- rhombohedral zinc cyanamide (ZnCN2) (No. 166): DFT (PBEsol) formation energy -0.03 eV per atom
- hexagonal YZrCu2Al2 (No. 187): DFT-LDA theoretical band gap 0.00 eV